{"compound": "fragmentation pathway [PH2I]⁺ → PHI + [H]⁺ (gas phase)", "method": "ωB97M-V//ωB97X-D3(BJ)", "remark": "not checked against measurements", "E_diss at 0 K [eV]": 7.47}
{"compound": "the gas-phase dissociation GeCl2(OtBu)⁻ → GeCl2 + OtBu⁻", "method": "ωB97M-V//ωB97X-D3(BJ)", "remark": "not checked against measurements", "E_diss at 0 K [eV]": 3.40}
{"compound": "the gas-phase dissociation ReO3Br⁺ → ReO3⁺ + Br", "method": "ωB97M-V//ωB97X-D3(BJ)", "remark": "not checked against measurements", "E_diss at 0 K [eV]": 2.33}
{"compound": "gas-phase dissociation Si(OMe)3(O2CH)⁻ → Si(OMe)2(O2CH) + OCH3⁻", "method": "ωB97M-V//ωB97X-D3(BJ)", "remark": "not checked against measurements; the ion is at best metastable", "E_diss at 0 K [eV]": 3.15}
{"compound": "fragmentation pathway [GaHCl]⁺ → GaH + [Cl]⁺ (gas phase)", "method": "ωB97M-V//ωB97X-D3(BJ)", "remark": "not checked against measurements", "E_diss at 0 K [eV]": 8.35}
{"compound": "gas-phase dissociation Ta(vinyl)Cl4⁺ (rearranged) → TaCl4 + C2H3⁺", "method": "ωB97M-V//ωB97X-D3(BJ)", "remark": "not checked against measurements", "E_diss at 0 K [eV]": 2.27}
{"compound": "FeI(CO)2⁺ → Fe(CO)2⁺ + I (gas phase)", "method": "ωB97M-V//ωB97X-D3(BJ)", "remark": "not checked against measurements", "E_diss at 0 K [eV]": 1.57}
{"compound": "As(NH2)3⁺ → NH2⁺ + As(NH2)2 (gas phase)", "method": "ωB97M-V//ωB97X-D3(BJ)", "remark": "not checked against measurements", "E_diss at 0 K [eV]": 5.99}
{"compound": "gas-phase dissociation Ti(OMe)⁻ → Ti⁻ + OCH3", "method": "ωB97M-V//ωB97X-D3(BJ)", "remark": "not checked against measurements", "E_diss at 0 K [eV]": 4.51}
{"compound": "gas-phase elimination of an atomic hydrogen anion from CH2(SiCl3)2⁻ to leave SiCl3CHSiCl3", "system": "parent molecule: bis(trichlorosilyl)methane", "method": "ωB97M-V//ωB97X-D3(BJ)", "remark": "not checked against measurements", "E_diss at 0 K [eV]": 4.16}
{"compound": "TiCl3(OSiH3)⁺ → TiCl2(OSiH3)⁺ + Cl (gas phase)", "method": "ωB97M-V//ωB97X-D3(BJ)", "remark": "not checked against measurements; the ion is at best metastable", "E_diss at 0 K [eV]": 1.42}
{"compound": "the gas-phase dissociation GeH2I2⁺ (rearranged) → GeH2I + I⁺", "method": "ωB97M-V//ωB97X-D3(BJ)", "remark": "not checked against measurements", "E_diss at 0 K [eV]": 3.76}